Sr₂AuO₂F (R-3m, No. 166)
functional: r2SCAN meta-GGA
mean electron effective mass: 0.73 m_e

Sc₂AlN₃ (Immm, No. 71), external pressure of 2.5 GPa
functional: DFT (PBEsol)
lattice constant a: 3.050 Å
lattice constant b: 4.401 Å
lattice constant c: 9.126 Å
density: 4.308 g/cm³
mean distance to the nearest neighbour: 2.119 Å
shortest distance from N to its first shell of neighbours: 2.084 Å

MgCdZnS₃ (R3m, No. 160)
functional: AM05
calculated band gap: 1.8 eV

Cd₄Se₃O (P-43m, No. 215)
functional: r2SCAN meta-GGA
remark: doubtful: the gap is so narrow that the bands may be inverted
mean electron effective mass: 0.04 m_e

Zr2As (P4/nmm)
functional: HSE06 hybrid DFT
formation energy: -1.0 eV/atom

RbTaSCl₄ (C2, No. 5)
functional: r2SCAN meta-GGA
static dielectric constant: 6

KNaSr2Br6 (R3)
functional: HSE06 hybrid DFT
calculated band gap: 5.7 eV

fcc gold, +2% [110] uniaxial strain
functional: WC
remark: doubtful
energy relative to the unstrained cell: 1.947 meV/atom

ScIrCoAl (F-43m, No. 216)
functional: DFT (PBEsol)
volume: 14 Å³/atom

La₂Ni₃Ge (P-6m2, No. 187), ε_biax = +1% in the (0001) plane
functional: r2SCAN meta-GGA
volume: 20 Å³/atom

PtZrSe3Te (P3m1)
functional: rVV10
formation energy: -0.7 eV/atom

Mg₄Zn₄Se₃S₅ (P1, No. 1)
functional: PET-OMat-S+D3(BJ) (machine-learned potential)
transverse speed of sound in a polycrystal: 2.455 km/s
elastic Debye temperature: 292.8 K

AgBiF₄ (I4₁/amd, No. 141), ε_biax = +2.4% in the (001) plane
functional: HSE06 hybrid DFT
calculated band gap: 5.1 eV

In3Al2P3As2 (R3m), at 6 GPa
functional: MS0
calculated smallest direct gap: 1.458 eV

hydrogen (P6₃/mmc, No. 194)
functional: sX-LDA
calculated smallest direct gap: 8.824 eV
measured: H2 (solid, P63/mmc): band gap = 15.0 eV (solid molecular hydrogen)

ordered W₀.₈Mo₀.₂N (P-6m2, No. 187)
functional: PBEsol+DMFT
largest lasting moment of a d shell in the paramagnet: 0.122 μB
largest instantaneous moment of a d shell: 1.714 μB
mass enhancement of the quasiparticles: 1.036

Ti₂BTe (R-3m, No. 166), lattice parameters set to Hf₂BTe values
functional: PET-OMat-S (machine-learned potential)
lowest optical phonon at the zone centre (negative if imaginary): 79.93 cm⁻¹

Nb2WAl (Fm-3m)
functional: rev-vdW-DF2
density of states within about 0.2 eV of the Fermi level: 1.096 states/eV per atom
mean Fermi velocity: 2.783 10⁵ m/s

Rb3Sc2AlSb3H3 (R3)
functional: HSE06 hybrid DFT
formation energy: -0.5 eV/atom

B₂Al₂NAsP₂ (C2, No. 5)
functional: MS1
volume: 14 Å³/atom

HgP₂ (P6₃/mmc, No. 194)
functional: rVV10
formation energy: 0.0 eV/atom

Ba₂Zn₄Bi₃P (C222, No. 21), ε_biax = +1.5% in the (001) plane
functional: HSE06 hybrid DFT
calculated band gap: 0.0 eV

quaternary Heusler MnCoNiSn, ε_biax = -0.5% in the (001) plane
functional: DFT (PBEsol)
volume: 13 Å³/atom

Cs₂SnBr₃ClI₂ (Fmm2, No. 42)
functional: DFT-LDA
mean electron effective mass: 0.22 m_e